Calculated properties

Compound, System, Functional, Remark, Result
a (110) superlattice of rutile TiO2 and GeO2, "1 and 3 cation planes in turn, stress-free, space group Pmmm", r²SCAN+rVV10, not checked against measurements, effective CN of Ge atoms 6; maximum germanium offset with respect to its site in the ideal structure 0.05 Å; maximum oxygen offset with respect to its site in the ideal structure 0.06 Å
Ge-doped tetragonal ZrO₂ (P42/nmc) with 3.12% of the cation sites substituted, "zero external stress, random alloy modelled by one Zr₃₁GeO₆₄ SQS", r²SCAN+rVV10, -, average effective coordination number of Ge 4.0; average length of bonds to Ge 1.794 Å; average effective coordination number of Zr 6.7; average length of bonds to Zr 2.152 Å; average effective coordination number of O 3.2; average length of bonds to O 2.131 Å
polar Pca2₁ phase of Hf₀.₂₅Zr₀.₇₅O₂ with 3.12 cat.% Ge, "zero external stress, random alloy modelled by one Zr₂₄Hf₇GeO₆₄ SQS", r²SCAN+rVV10, -, average effective coordination number of Ge 5.6; average length of bonds to Ge 1.929 Å; average effective coordination number of Zr 6.7; average length of bonds to Zr 2.142 Å; average effective coordination number of Hf 6.7; average length of bonds to Hf 2.126 Å
"Ge-substituted Pbca Hf₀.₅Zr₀.₅O₂ (antipolar orthorhombic), Ge/(all cations) = 25%", "zero external stress, random alloy modelled by one Hf₁₂Zr₁₂Ge₈O₆₄ SQS", r²SCAN+rVV10, -, average effective coordination number of Ge 5.1; average length of bonds to Ge 1.876 Å; average effective coordination number of Hf 6.6; average length of bonds to Hf 2.123 Å; average effective coordination number of Zr 6.6; average length of bonds to Zr 2.139 Å
"tetragonal P42/nmc phase of ZrO₂ with 6.25% Ge on cation sites, the dopants filling neighbouring cation planes one after another, planes normal to the polar phase's b axis", "Zr₃₀Ge₂O₆₄ supercell, cell shape and volume relaxed to zero stress", r²SCAN+rVV10, -, average effective coordination number of Ge 4.0; average length of bonds to Ge 1.781 Å; average effective coordination number of Zr 6.8; average length of bonds to Zr 2.156 Å; average effective coordination number of O 3.1; average length of bonds to O 2.106 Å
"Ge-substituted Pbca Hf₀.₅Zr₀.₅O₂ (antipolar orthorhombic), Ge/(all cations) = 6.25%", "film constrained in plane to the (001) net of the polar phase, biaxially strained by +2%, own lowest-energy orientation, alloy modeled by one Hf₁₅Zr₁₅Ge₂O₆₄ SQS", r²SCAN+rVV10, -, average effective coordination number of Ge 5.1; average length of bonds to Ge 1.922 Å; average effective coordination number of Hf 6.8; average length of bonds to Hf 2.149 Å; average effective coordination number of Zr 6.7; average length of bonds to Zr 2.160 Å
Ge-doped tetragonal ZrO₂ (P42/nmc) with 18.8% of the cation sites substituted, "zero external stress, random alloy modelled by one Zr₂₆Ge₆O₆₄ SQS", r²SCAN+rVV10, -, average effective coordination number of Ge 4.5; average length of bonds to Ge 1.836 Å; average effective coordination number of Zr 6.4; average length of bonds to Zr 2.133 Å; average effective coordination number of O 2.7; average length of bonds to O 2.042 Å
tetragonal (P42/nmc) ZrO2 with Ge on 6.25% of the cation sites and uncompensated vacancies on 1.56% of the O sites, "stress-free, one quasi-random Zr30Ge2O63 cell", r²SCAN+rVV10, -, average effective coordination number of Ge 3.5; average length of bonds to Ge 1.872 Å; average effective coordination number of Zr 6.5; average length of bonds to Zr 2.143 Å; average effective coordination number of O 3.1; average length of bonds to O 2.119 Å
polar Pca2₁ phase of Hf₀.₅Zr₀.₅O₂ with 6.25 cat.% Ge, "zero external stress, random alloy modelled by one Hf₁₅Zr₁₅Ge₂O₆₄ SQS", r²SCAN+rVV10, -, average effective coordination number of Ge 5.5; average length of bonds to Ge 1.919 Å; average effective coordination number of Hf 6.5; average length of bonds to Hf 2.119 Å; average effective coordination number of Zr 6.6; average length of bonds to Zr 2.138 Å
"Ge-substituted Pbca Hf₀.₅Zr₀.₅O₂ (antipolar orthorhombic), Ge/(all cations) = 3.12%", "zero external stress, random alloy modelled by one Zr₁₆Hf₁₅GeO₆₄ SQS", r²SCAN+rVV10, -, average effective coordination number of Ge 5.8; average length of bonds to Ge 1.955 Å; average effective coordination number of Hf 6.8; average length of bonds to Hf 2.134 Å; average effective coordination number of Zr 6.8; average length of bonds to Zr 2.146 Å
"tetragonal Hf₀.₅Zr₀.₅O₂:Ge,Ti (P42/nmc, 3.12% Ge and 3.12% Ti relative to all cations)", "zero external stress, random alloy modelled by one Hf₁₅Zr₁₅GeTiO₆₄ SQS", r²SCAN+rVV10, -, average effective coordination number of Ge 4.0; average length of bonds to Ge 1.789 Å; average effective coordination number of Hf 6.4; average length of bonds to Hf 2.127 Å; average effective coordination number of Zr 6.6; average length of bonds to Zr 2.144 Å